First-principles data

According to mBEEF, the (001) surface of In6GaSn2 (C2/m) (10.1 Å film) (remark: doubtful) has a work function Φ of 3.96 eV.
At the PBEsol level, a (100)-oriented slab of CoZrHfAs (~10 Å thick, indexed on the ordered crystal's axes, outermost As replaced by Sb) shows a work function Φ of 4.20 eV.
At the LDA level, a (100) slab of AlZnZr₂ (I4/mmm, no. 139) (10.7 Å thin film) shows a work function Φ of 3.53 eV.
According to PBEsol, the (110) surface of rock-salt ScSe (Fm-3m) (9.5 Å film) has a work function Φ of 3.19 eV.
According to PBEsol, the (110) surface of NbMnFeAl (F-43m) (4.2 Å film) has a work function Φ of 4.41 eV.
At the r2SCAN+SOC level, a (110) slab of Mo₂NbTa (P4/mmm, no. 123) (4.5 Å thin film) shows a work function Φ of 4.51 eV.
According to PBEsol, a (112̄0) slab of Al₆Cu₂CoRu (P3m1, no. 156) (6.1 Å thin film) has a work function Φ of 4.67 eV.
According to HISS, a (010) slab of Ta₃Hf₂Si₄ (P2₁/c, no. 14) (10.2 Å thin film) has a work function Φ of 3.65 eV.
According to HSE12, a (112̄0) slab of NbNiP₂ (P6₃/mmc, no. 194) (8.4 Å thin film) has a work function Φ of 4.56 eV.
According to SG4, a (101̄0) slab of Al₆ZrSc₂ (P6/mmm, no. 191) (19.9 Å thin film) has a work function Φ of 4.26 eV.
At the r²SCAN level, the (110) surface of TiCoAgAl (P4mm) (16.1 Å film) shows a work function Φ of 4.21 eV.
At the HSE06 level, a (100) slab of Mo₄Nb (I4/m, no. 87) (10.6 Å thin film) shows a work function Φ of 4.20 eV.
According to r2SCAN+SOC, a (001) slab of RhLaGe (C2/m, no. 12) (20.7 Å thin film) has a work function Φ of 2.55 eV.
At the TM level, a (101̄1) slab of Sn₃Au₂ (R3̄c, no. 167) (11.7 Å thin film) shows a work function Φ of 4.41 eV.
According to r²SCAN, a (101̄0) slab of Al₂GaC (P6₃/mmc, no. 194) (5.3 Å thin film) (remark: doubtful) has a work function Φ of 4.08 eV.
At the HSE06 level, a (010) slab of CoNbHfSi₂ (C2/m, no. 12) (5.7 Å thin film) shows a work function Φ of 4.30 eV.